With rev-vdW-DF2, we obtain for Co substituting for one Ru atom at a depth of 4.2 Å in Ru(0001) (remark: a lower magnetic state may have been missed) a Co height above the topmost atoms of the clean surface of -4.21 Å, a distance of Co from the ideal lattice position of 0.02 Å, a minimum Co–Ru interatomic distance of 2.62 Å, an atoms-in-molecules (AIM) charge of cobalt of 0.07 e, a change in the slab's magnetic moment of 0.1 μB and a maximum relaxation distance of any host atom of 0.04 Å.